First-principles data

compound, space group, system, functional, remark, result
orthorhombic perovskite GeO3Zn(001) slab, -, thickness t = 5.0 Å, PBEsol, -, surface energy γ 1.16 J m-2
Al3Co3TiW, P-4m2, "Cr incorporated on the W sublattice, 1 in every 4 substituted", HSE06, -, "near-Fermi-level density of states (DOS, window half-width ≈ 0.4 eV) 0.300 states/eV per atom; spin polarisation in the vicinity of the Fermi level -15.36 %; total spin magnetic moment of the cell 28.5 μ_B; largest local magnetic moment (spin contribution) 3.239 μ_B"
TiNbSi, P-62m, "(10-10) surface, 5.9 Å film", HSE06, -, work function 3.87 eV
Cl6MnTlV, P312, -, r2SCAN, -, V/N 27.7 Å^3/atom
CuGa2Pd3, P4/mmm, -, vdW-DF2, -, "near-Fermi-level density of states (DOS, window half-width ≈ 0.4 eV) 0.365 states/eV per atom"
Co2NiPt12, I4/m, -, SevenNet-l3i5 (machine-learned potential), -, Debye temperature derived from elastic moduli 274.2 K
Cd4Se5TeZn2, Cm, "neutral native Cd interstitial, 36-site supercell, all Δμ = 0 relative to the elemental phases", PBEsol, -, formation energy 1.86 eV
LaO3Sc, P2_1/m, "neutral Sc antisite on the La site, 30-site supercell, all Δμ = 0 relative to the elemental phases", MS2, doubtful: it includes the strain energy of another functional's geometry, formation energy 1.10 eV
Ba2Cu3PdSb4, P-4m2, "neutral Ba-site vacancy, supercell size: 30 atoms", r2SCAN, -, mean radial shift ⟨Δr⟩ of the defect's first neighbours (negative if inward) -0.030 Å; max. displacement of host atoms 0.095 Å
Ag2SnZn2, P4/mbm, -, PET-OMAD-S (machine-learned potential), -, V/N 17.5 Å^3/atom
CaO8Zn7, P3m1, "Hg incorporated on the Zn sublattice (site 3 of 3), with 7.14% mercury", r2SCAN, -, theoretical maximum gap around the Fermi energy 1.118 eV; theoretical energy separation between the highest filled and lowest empty states 1.118 eV
AsFe2Ni, I4/mmm, -, PBEsol, -, bulk modulus K 152 GPa